Simulation summary

Task: estimate the LDA+U result for cubic lead iron bismuth oxide Pb₂FeBiO₆ (space group Fm-3m) (7.5 GPa) (remark: not the ground state).
Answer: theoretical Eg 0.00 eV